[hybrid DFT (HSE06)] ZnBeSi2N4 in Pmc21: calculated energy gap = 4.97 eV
[DFT (r2SCAN)] aluminum germanide (AlGe) in P-1: net magnetic moment μ = 0.00 Bohr magnetons per atom
[r2SCAN+rVV10] SrAl2Si3S10 in P4/mcc: formation energy per atom = -1.13 eV per atom
[DFT (r2SCAN)] LiBaBeO(BO3) in P31c: density ρ = 4.11 g cm⁻³, cohesion energy = 5.92 eV per atom
[r2SCAN+rVV10] calcium hafnium nitride (CaHf2N3) in P63/mmc: E_surf for the lowest-energy termination of the most easily formed face = 1.79 J/m², work function of the most stable termination of the lowest-energy surface = 3.50 eV
[DFT (r2SCAN)] CoPt in Cmcm: density ρ = 15.83 g cm⁻³, energy relative to competing phases = 26 meV atom⁻¹, cohesion energy = 5.32 eV per atom, density of states at the Fermi level = 0.61 per eV per atom [lab value: CoPt (P4/mmm): density 15.5 g/cm³ (permanent magnet grade)]
[r2SCAN+rVV10] aluminum chromium selenide (Al2CrSe4) in C2/m: shear modulus of elasticity = 19 GPa, tensile modulus = 49 GPa
[DFT (r2SCAN)] calcium titanium tin oxide (CaTi4Sn3O12) in Pmmn: shear modulus of elasticity = 46 GPa, tensile modulus = 113 GPa
[DFT (r2SCAN)] intermetallic MgZr in Pbcm: density ρ = 4.15 g cm⁻³, cohesion energy = 3.67 eV per atom, density of states at the Fermi level = 0.774 per eV per atom
[DFT (r2SCAN)] Bi8Al2CrSi9O36 in P1: average volume per atom = 14.1 Å³/atom
[DFT (r2SCAN)] intermetallic Fe6Ga2Al in C2/m: largest local moment = 2.70 μB, J_s = 1.57 T, absolute DOS spin polarization at E_F = 12 %, E(lowest non-FM order) − E(FM) = 66 meV per magnetic atom
[DFT (r2SCAN)] (0 1 0) intermetallic AgBi3 surface in Imm2: ΔE_H* (r2SCAN) = 0.48 eV, ΔE_Cl* (r2SCAN) = -0.45 eV, hydrogen adsorption energy minus chlorine adsorption energy with the r2SCAN meta-GGA functional = 0.93 eV
[r2SCAN+rVV10] potassium sodium copper telluride (K6NaCu7Te7) in P63/m: shear modulus of elasticity = 22 GPa, tensile modulus = 54 GPa
[DFT (r2SCAN)] (0 1 0) intermetallic Ca4NiAu7 surface in P1, ISPIN = 1: surface energy σ = 0.75 J/m²
[DFT (r2SCAN)] lithium lanthanum nitride (Li3LaN2) in Ia-3, (3 2 1)-oriented surface (remark: may be polar): surface energy σ = 0.94 J/m²
[r2SCAN+D4] ThI2Br2 in C2/m: formation energy per atom = -1.67 eV per atom